DFT results

Formula, Symmetry, System, observed, Functional, Remark, Work function φ [eV]
MgMnGe, -, "(001)-cut slab, about 13 Å thick, with Cd for the outermost Mg", -, r2SCAN, doubtful, 4.1
MoN, P6_3/mmc, "(10-10) face, 9.9 Å film", MoN (phase not stated): work function 5.33 eV (capacitor top electrode material), r2SCAN, -, 4.8
PdAu3, -, "(111)-cut slab, about 9 Å thick", -, vdW-DF-cx, -, 5.4
Ca2PdCd, Amm2, "(010) face, 4.2 Å film", -, revPBE, -, 2.8
ZrSnSe4, -, sheet, -, PBE, -, 5.9
NiSi, Pmmn, "(010) face, 11.5 Å film", NiSi (Pnma): work function 4.82 eV, PBE, -, 4.9
NiAsP, Pca2_1, "(010) face, 5.6 Å film", -, LDA, -, 4.7
Ti2HfCN2, Immm, "(010) face, 4.4 Å film", -, PBEsol, -, 2.7
Ni2In3, P-3m1, "(10-10) face, 3.8 Å film", -, r2SCAN, -, 4.3
CoNiCu, P3m1, "(11-20) face, 6.2 Å film", -, PBE, -, 4.5
TiVGe4, F222, "(110) face, 6.4 Å film", -, r2SCAN, -, 4.5
2H-NbS2, -, "ultrathin sheet, 3 layers", -, PBE+SOC, -, 6.1
RhCuAl4, I422, "(100) face, 9.0 Å film", -, PBE, -, 4.1
WIrO4, P2_1/c, "(001) face, 10.4 Å film", -, LDA, -, 5.3
Ta2Nb3N5, Amm2, "(010) face, 14.8 Å film", -, WC, -, 4.2
HfMo, Cmmm, "(010) surface, 14.7 Å film", -, optB86b-vdW, -, 4.2